Computed values

crystal  system  method  remark  ⁶⁷Zn QCC magnitude (C_Q), avg. of 9 sites where the metal is Zn [MHz]  smallest absolute ⁶⁷Zn NQCC (C_Q) of 9 sites with Zn in that position [MHz]  ⁶⁷Zn C_Q magnitude (max of 9 Zn sites) [MHz]  ⁶⁷Zn NQCC (C_Q) magnitude scatter (1σ, N = 9 Zn sites) [MHz]  average absolute value of e²qQ/h (C_Q) for ⁷¹Ga at 13 such sites occupied by gallium [MHz]  smallest absolute ⁷¹Ga NQCC (C_Q) across 13 sites where that atom is Ga [MHz]
amorphous phase of In-Ga-Zn-O with 1:3:6 cation stoichiometry  nearest metal to an H on metal at an O vacancy holding one H (charge +1)  HSE06 on r2SCAN geometries  such values missed their lab check; a learned potential made the glass; some sites include a lasting rearrangement of the glass  25.5  14.3  59.3  14.0  16.7  8.0